First-principles data

compound	space group	case	theory	remark	ionization energy [eV]
SrSn$_2$Te$_3$	#71	(0 1 0) face, 9.6 Å thick	HSEsol	-	4.50
ordered PbCdS$_{1.5}$Te$_{0.5}$	#8	(0 1 0) face, 8.2 Å thick	GAM	-	4.91
In2Al2PSb3	Cm	(010) surface, 8.7 Å film	DFT-HSE06	-	5.32
MgYCuP2	P3m1	(11-20) surface, 16.0 Å film	rVV10	-	4.09
Ti2RuNiSb2	I-42d	(110) surface, 8.5 Å film	DFT-HSE06	-	4.52
BaCu2Se2	Pnma	(001) surface, 16.0 Å film	DFT-PBEsol	-	2.95
PbSn$_2$S$_2$Se	#36	(1 1 0) face, 17.0 Å thick	DFT-HSE06	doubtful: the cells may differ in a second way, such as a distortion that only some of them made, so their differences needn't come from the stated change	4.90
ordered In$_{0.5}$Al$_{0.5}$Se	#15	(1 0 0) face, 12.0 Å thick	TASK	-	5.48
ordered Hf$_{0.6}$Ti$_{0.4}$S$_{0.4}$Se$_{1.6}$	#12	free-standing 2D crystal, 2L	rev-vdW-DF2	-	5.69
CuInTe2	Pmn21	(100) surface, 4.4 Å film	DFT (LDA)	-	4.92
SnTiO3	-	neutral Sn vacancy in a sheet, 30-atom cell	DFT-HSE06	doubtful	6.45
SrTe$_2$	#140	(1 0 0) face, 13.8 Å thick	N12-SX	-	4.80
ordered InTe$_{0.5}$S$_{0.5}$	#160	free-standing 2D crystal, 3L	DFT (LDA)	doubtful	5.89
Ba4AsBr5	Immm, #71	(100) face, 4.9 Å thick layer	DFT-HSE06	-	4.08
Mn$_2$GeBr$_6$	#12	free-standing 2D crystal, 2L	rMS-RPBEl	-	6.14
ordered Mg$_{0.5}$Zn$_{0.5}$Sn$_3$O$_4$	-	free-standing 2D crystal	LAK	doubtful	3.30
KAgC$_2$	#123	(1 1 0) face, 14.9 Å thick	TASK	-	5.10
SrHN	#107	(1 1 0) face, 15.9 Å thick	DFT-r2SCAN	-	2.36
ordered SnS$_{1.5}$Se$_{0.5}$	#8	free-standing 2D crystal, 1-layer	DFT (LDA)	doubtful	6.63
BeZn$_3$Se$_4$	#121	(1 0 0) face, 5.5 Å thick	DFT-PBEsol	-	5.70
ordered In$_{0.5}$Al$_{0.5}$P$_{0.5}$Sb$_{0.5}$	#156	(11$\bar{2}$0) face, 10.6 Å thick	PBEsol+D3(BJ)	-	4.69
K2MgGeS4	I-42m	(100) surface, 11.4 Å film	WC	-	6.08
ZrTeS4	-	neutral Zr-on-Te antisite in a sheet, 36-atom cell	HISS	-	6.80
GeAs2Te4	R-3m	sheet, 1 layer	DFT-r2SCAN	-	4.81